compound; case; theory; remark; thermochemical threshold at 0 K [eV]
gas-phase dissociative electron attachment e⁻ + Zr(CH2SiMe3)Cl3 → ZrCl3⁻ + CH2SiMe3; -; r2SCAN-D4//ωB97X-D3(BJ); "not checked against measurements; a ground state's spin is unsure"; 1.73
gas-phase reaction e + GeCl3(OH) → GeCl2(OH) + Cl⁺ + 2e; -; CCSD(T)//ωB97X-D3(BJ); not checked against measurements; 16.84
O⁻ formation from gaseous InOF by electron-induced ion-pair dissociation, leaving InF⁺; -; B2GP-PLYP-D3(BJ)//ωB97X-D3(BJ); not checked against measurements; 10.67
the gas-phase dissociative electron attachment e⁻ + InH2(PH3) → InH(PH3) + H⁻; -; CCSD(T)//ωB97X-D3(BJ); not checked against measurements; 0.81
gas-phase negative ion formation via e⁻ + V(O)H3 → V(O)H2 + H⁻; -; ωB97M-V//ωB97X-D3(BJ); not checked against measurements; 1.26
the gas-phase dissociative ionization e⁻ + GaCl2 → GaCl + Cl⁺ + 2 e⁻; -; ωB97M-V//ωB97X-D3(BJ); not checked against measurements; 14.95
gas-phase negative ion formation via e⁻ + SnBrI3 → SnI3 + Br⁻; -; PBE0-D3(BJ)//ωB97X-D3(BJ); not checked against measurements; -0.43
the gas-phase dissociative electron attachment e⁻ + MoBr → Mo⁻ + Br; -; r2SCAN-D4//ωB97X-D3(BJ); "not checked against measurements; includes a large, rough spin-orbit shift"; 2.89
the gas-phase dissociative electron attachment e⁻ + InMe(OH)2 → In(OH)2 + CH3⁻; -; ωB97M-V//ωB97X-D3(BJ); not checked against measurements; 2.64
gas-phase electron-impact dissociative ionization e + RuCl4 → RuCl3⁺ + Cl + 2e; -; ωB97M-V//ωB97X-D3(BJ); "not checked against measurements; a ground state's spin is unsure"; 12.09
gas-phase negative ion formation via e⁻ + HONO → N(OH) + O⁻; parent molecule: nitrous acid; CCSD(T)//ωB97X-D3(BJ); not checked against measurements; 4.05
gas-phase ion-pair formation e⁻ + InMe2(NiPr2) → InMe2⁻ + NiPr2⁺ (rearranged) + e⁻; -; PBE0-D3(BJ)//ωB97X-D3(BJ); not checked against measurements; 6.51
gas-phase reaction e + CF3CHFCF3 → CF3CHFCF2 + F⁺ + 2e; parent molecule: 1,1,1,2,3,3,3-heptafluoropropane; PBE0-D3(BJ)//ωB97X-D3(BJ); -; 22.55
O⁻ formation via the gas-phase ion-pair process LaO + e → O⁻ + La⁺ + e; -; r2SCAN-D4//ωB97X-D3(BJ); "not checked against measurements; an atom's spin-orbit lowering may be too small"; 11.81
gas-phase negative ion formation via e⁻ + SF2Cl → SFCl + F⁻; -; r2SCAN-D4//ωB97X-D3(BJ); not checked against measurements; -0.75
gas-phase dissociative electron attachment e⁻ + GeCl2(NMe2)2 → GeCl2(NMe2) + NMe2⁻; -; r2SCAN-D4//ωB97X-D3(BJ); not checked against measurements; 2.21
gas-phase dissociative ionization e⁻ + Ga(vinyl) → Ga⁺ + C2H3 + 2 e⁻; -; B2GP-PLYP-D3(BJ)//ωB97X-D3(BJ); not checked against measurements; 9.02
gas-phase ion-pair formation e⁻ + Ru(C4H6)(CO)3 → Ru(CO)3⁻ + 1,3-C4H6⁺ + e⁻; ligand: butadiene; PBE0-D3(BJ)//ωB97X-D3(BJ); not checked against measurements; 9.62
electron attachment to an isolated SO(OH)2 molecule with dissociation into neutral SO(OH) and the OH⁻ anion; parent molecule: sulfurous acid; CCSD(T)//ωB97X-D3(BJ); not checked against measurements; 1.36
gas-phase reaction e + Nb(O)H2 → Nb(O)H + H⁺ + 2e; -; ωB97M-V//ωB97X-D3(BJ); not checked against measurements; 16.37
gas-phase dissociative electron attachment e⁻ + RhCp(C2Me2)(CO) → Rh(C2Me2)(CO) + Cp⁻; C2Me2: 2-butyne; B2GP-PLYP-D3(BJ)//ωB97X-D3(BJ); not checked against measurements; 1.94
gas-phase dissociative electron attachment e⁻ + Hf(vinyl)Cl3 → Hf(vinyl)Cl2 + Cl⁻; -; PBE0-D3(BJ)//ωB97X-D3(BJ); not checked against measurements; 1.68
gas-phase dissociative electron attachment e⁻ + NEtMe2 → (CH3)2NCHCH3 + H⁻; parent molecule: ethyldimethylamine; PBE0-D3(BJ)//ωB97X-D3(BJ); not checked against measurements; 3.09
gas-phase dissociative ionization e⁻ + SeHMe → SeH⁺ + CH3 + 2 e⁻; -; B2GP-PLYP-D3(BJ)//ωB97X-D3(BJ); not checked against measurements; 12.29
gas-phase dissociative ionization e⁻ + Si(OH)3(OEt) → Si(OH)2(OEt) + OH⁺ + 2 e⁻; -; CCSD(T)//ωB97X-D3(BJ); not checked against measurements; 18.85
gas-phase dissociative ionization e⁻ + MoO2(OMe)2 → MoO2(OMe) + OCH3⁺ (rearranged) + 2 e⁻; -; B2GP-PLYP-D3(BJ)//ωB97X-D3(BJ); not checked against measurements; 11.46
the gas-phase dissociative electron attachment e⁻ + MoCl(NH2) → Mo(NH2)⁻ + Cl; -; r2SCAN-D4//ωB97X-D3(BJ); not checked against measurements; 4.06
gas-phase dissociative ionization e⁻ + LaCl2(SMe) → LaCl2⁺ + SMe + 2 e⁻; -; ωB97M-V//ωB97X-D3(BJ); not checked against measurements; 9.65
gas-phase dissociative electron attachment e⁻ + ZrF4(thf) → ZrF3(thf)⁻ + F; thf: tetrahydrofuran; PBE0-D3(BJ)//ωB97X-D3(BJ); not checked against measurements; 6.33
gas-phase dissociative electron attachment e⁻ + BMe2Et → BMeEt + CH3⁻; -; PBE0-D3(BJ)//ωB97X-D3(BJ); not checked against measurements; 4.35
gas-phase ion-pair formation e⁻ + TeH(OMe) → TeH⁻ + OCH3⁺ (rearranged) + e⁻; -; B2GP-PLYP-D3(BJ)//ωB97X-D3(BJ); not checked against measurements; 7.23
gas-phase dissociative electron attachment e⁻ + PtHMe3 → PtHMe2⁻ + CH3; -; ωB97M-V//ωB97X-D3(BJ); not checked against measurements; -0.28